intermetallic Ag4Pt in R-3m / BEEF-vdW / ΔEf: -0.02 eV per atom
magnesium zirconium arsenide (MgZr3As) in Pm-3m / HSE06 / computed energy gap: 0.00 eV